{"formula": "a single Ir adatom on Cu(110) under 3% of biaxial compression", "xc": "transition-state theory on PBEsol with r2SCAN+rVV10's prefactor", "remark": "not checked against measurements; the adatom is metastable, as it's lower once it enters or rearranges the surface; the adatom is partly embedded, or the surface buckles under it; the prefactor is assumed, and may be tenfold off; only a scale, as the barrier is under 3 kT", "rate per path of the adatom exchange mechanism with a surface-layer atom at 25 °C [s⁻¹]": 2.9e+11, "rate per path of the adatom exchange mechanism with a surface-layer atom at 100 °C [s⁻¹]": 5.1e+11, "rate per path of the adatom exchange mechanism with a surface-layer atom at 250 °C [s⁻¹]": 9.7e+11, "rate per path of the adatom exchange mechanism with a surface-layer atom at 400 °C [s⁻¹]": 1.4e+12}
{"formula": "polar orthorhombic (Pca21) Hf0.75Zr0.25O2 with Gd on 12.5% of the cation sites and compensating vacancies on 3.12% of the O sites", "case": "stress-free, one quasi-random Hf21Zr7Gd4O62 cell, uniform polarization reversal with the polar and spacer layers swapping roles", "xc": "r²SCAN", "remark": "not checked against measurements", "ferroelectric switching barrier [meV per formula unit]": 46.9, "reaction energy of polarization switching, E_final − E_initial, without dopant rearrangement [meV per formula unit]": 44.3, "spontaneous polarization Ps (half the switched charge along c) [μC/cm²]": 39.9}
{"formula": "tetragonal IrO2", "sg": "P4_2/mnm, tetragonal", "case": "Cl(i), Cl takes a site of O and pushes that atom out, under 1 bar of Cl2, if no compound forms", "xc": "RPBE on rescaled r2SCAN geometries", "remark": "not checked against measurements", "log₁₀ solubility of Cl (Cl/host atomic ratio) at 100 °C": -88.7, "log₁₀ solubility of Cl (Cl/host atomic ratio) at 400 °C": -51.0, "log₁₀ solubility of Cl (Cl/host atomic ratio) at 800 °C": -33.5}
{"formula": "Ga substituted at the Ru position in non-crystalline Ru80P20", "case": "mean over sites", "xc": "r²SCAN", "remark": "not checked against measurements; a learned potential made the glass; some hops end in hardly any well; sites were chosen for an easy hop of the host's atom", "Em (hop into adjacent Ru vacancy) [eV]": 0.42}
{"formula": "cubic Y2O3", "sg": "Ia-3", "case": "Ge on Y's site, on the Y site with 6 O neighbours at a mean 2.28 Å, net spin 0 μB at charge -1 and 1 μB at charge -2, in a metastable form at charge -1", "xc": "DD-r2SCAN", "remark": "one vibration describes it poorly; the host also self-traps holes; such values missed their lab check", "free-to-bound emission linewidth at 0 K (hole capture in charge state -2) [eV]": 0.43}
{"formula": "zinc-blende GaP", "sg": "F-43m", "case": "Cd on Ga's site next to Zn on Ga's site, charge -1, spin 1/2, about Cs symmetry, nucleus: P with 4 Ga at 2.36 to 2.37 Å, 7.55 Å from the atom with the most spin", "xc": "DD-PBE0 on HSE06 geometries", "remark": "the isotropic part lacks core polarization", "³¹P Fermi contact hyperfine constant [MHz]": 10.5, "anisotropic part of the ³¹P hyperfine tensor, (A∥ − a_iso)/2 [MHz]": 11.3}
{"formula": "w-AlN", "case": "(v(N) + Y(Al)) complex, charge -1, spin 1, about Cs symmetry, nucleus: N with 4 Al at 1.88 to 1.91 Å, 4.2 Å from the atom with the most spin, mean of 2 alike", "xc": "DD-PBE0 on HSE06 geometries", "remark": "the ground state is unsure", "isotropic ¹⁴N hfcc [MHz]": 6.50, "¹⁴N anisotropic hyperfine constant b (A∥ = a + 2b) [MHz]": 0.79, "¹⁴N quadrupole coupling constant e²qQ/h [MHz]": 0.12, "spin-up minus spin-down electron count in the atom's Voronoi cell [electrons]": 0.032}
{"formula": "amorphous InGaZnO4 with 6.9 OH per nm²", "case": "band of the O-H stretch of OH bonded to Ga (one mode per cell) at the reacting site before the step O-HfCl3* + H2O → O-HfCl2(OH)* + HCl (earlier: HfCl4 binds at O-H and loses Cl as HCl), 1.2 nm² cell", "xc": "PBEsol", "remark": "such values missed their lab check in r2SCAN+rVV10; one small patch, and a learned potential made the glass; other bonds also changed, which the equation doesn't show", "band position (harmonic approximation) [cm^-1]": 3704}
{"formula": "Ti3SiC2", "sg": "P63/mmc", "case": "added Al atom, having taken the site of one Si, which it pushed off", "xc": "r²SCAN", "Bader charge on Al [e]": 0.12, "local magnetic moment on Al [μB]": 0, "relaxation volume [Å³]": 12.4, "d_min(Al-Si) [Å]": 2.49, "d_min(Al-Ti) [Å]": 2.60}
{"formula": "gas-phase dissociative ionization e⁻ + SiCl(NMe2)2 → SiCl(NMe2) + NMe2⁺ (rearranged) + 2 e⁻", "xc": "ωB97M-V//ωB97X-D3(BJ)", "remark": "not checked against measurements", "thermochemical threshold at 0 K [eV]": 7.55}
{"formula": "product complex of the vapor-phase ligand redistribution TaF5 + SiCl(CH3)3 → TaClF4 + SiF(CH3)3", "case": "singlet", "xc": "ωB97X-D3(BJ)", "d(Si–F) for the bond formed by the reaction [Å]": 1.70, "Mayer bond order for the silicon–fluorine bond established in the course of the reaction": 0.73}
{"formula": "Ga vacancy near the SiO2 interface on both polar faces of GaN", "case": "5.9 Å into the GaN from interface 1, the Ga face, (0001), of GaN against SiO2, at a site bonded to 4 N", "xc": "r²SCAN", "remark": "one site in one model; the defect moves or rebonds away from this site; not converged with the cell's size; an unsure charge correction; the same calculation in HSE06 missed its lab check", "thermodynamic charge-state transition energy (+3/+2) from the valence band top of GaN [eV]": 0.27}